First-principles data

SrCd2As2 (P-3m1), under uniaxial strain of +1% in the [1-100] direction / PBEsol / strain energy: 0.589 meV/atom / σ (uniaxial, tension positive): 0.885 GPa
HfZr3N4 (P4/mmm), (001) in-plane biaxial strain of +2.4% / PBE (remark: doubtful) / strain energy: 21.95 meV/atom
In3GaTe3Se (Immm), +0.8% uniaxial strain along [100] / PBEsol (remark: doubtful) / strain energy: 0.497 meV/atom
Sn2GeSi (P-4m2), under uniaxial strain of -0.5% in the [110] direction / LAK / strain energy: 0.169 meV/atom / σ (uniaxial, tension positive): -0.369 GPa
beta-tin(IV) nitride (P63/m), under uniaxial strain of -4.5% in the [0001] direction / CHGNet 0.3.0+D3(BJ) (machine-learned potential) / strain energy: 9.734 meV/atom / σ (uniaxial, tension positive): -4.115 GPa
Zr3Ge3N8 (R3), +1% biaxial strain in the (0001) plane / r²SCAN / strain energy: 1.149 meV/atom / average in-plane normal stress (+ tensile, − compressive): 1.655 GPa
GeSi5 (Imm2), +3% uniaxial strain along [001] / PBE / strain energy: 7.035 meV/atom / σ (uniaxial, tension positive): 3.658 GPa
Sr4ZrTi3O12 (Pmmm), (010)-plane biaxial strain: +1%, cell clamped out of plane / rigid-ion Morse (force field) / strain energy: 3.177 meV/atom / average in-plane normal stress (+ tensile, − compressive): 3.911 GPa
rutile TiO2 (P42/mnm), +1.5% biaxial strain in the (001) plane, other dimensions held / PBE / strain energy: 5.539 meV/atom / average in-plane normal stress (+ tensile, − compressive): 5.777 GPa
CdZn3S2Te2 (Cmm2), (010) in-plane biaxial strain of -1% / PET-MAD-S 1.6 (machine-learned potential) / strain energy: 1.487 meV/atom / average in-plane normal stress (+ tensile, − compressive): -0.940 GPa
W3MoO12 (P4), (001) in-plane biaxial strain of +0.75% / PBE / strain energy: 0.465 meV/atom / average in-plane normal stress (+ tensile, − compressive): 0.685 GPa
Sr2AgO4 (I4/mmm), under uniaxial strain of +1% in the [100] direction / PET-OMat-S (machine-learned potential) / strain energy: 0.803 meV/atom / σ (uniaxial, tension positive): 1.674 GPa